Calculated properties

compound  symmetry  method  result
AsB8P  R3m, rhombohedral  r2SCAN+rVV10  density 3.29 g/cc; E_hull (compound itself excluded from the hull) 33 meV atom⁻¹; atomisation energy per atom 5.95 eV/atom
Li6SrCa6  Immm  DFT-r2SCAN  density 1.37 g/cc; E_hull (compound itself excluded from the hull) 39 meV atom⁻¹; atomisation energy per atom 1.80 eV/atom; DOS at EF 0.80 per eV per atom
V-Co-Ga compound V6CoGa  Pm-3, cubic  DFT-r2SCAN  density 7.03 g/cc; E_hull (compound itself excluded from the hull) 37 meV atom⁻¹; atomisation energy per atom 4.63 eV/atom
Cu-Zn-Al compound Cu4Zn5Al  R-3m, rhombohedral  DFT-r2SCAN  density 7.90 g/cc; atomisation energy per atom 2.77 eV/atom; DOS at EF 0.193 per eV per atom
PoTeTi  P3m1, trigonal  r2SCAN+rVV10  density 7.42 g/cc; atomisation energy per atom 3.98 eV/atom; DOS at EF 0.46 per eV per atom
ordered FeGa0.25Al0.75  Pmmm, orthorhombic  DFT-r2SCAN  density 6.08 g/cc; E_hull (compound itself excluded from the hull) -4 meV atom⁻¹; atomisation energy per atom 4.26 eV/atom; DOS at EF 0.22 per eV per atom
Gd3NO3  R3m, rhombohedral  DFT-r2SCAN  density 8.62 g/cc; E_hull (compound itself excluded from the hull) 54 meV atom⁻¹; atomisation energy per atom 6.74 eV/atom
As2Cs2O16SnTiW2  P1, triclinic  DFT-r2SCAN  density 4.60 g/cc; E_hull (compound itself excluded from the hull) 40 meV atom⁻¹; atomisation energy per atom 5.30 eV/atom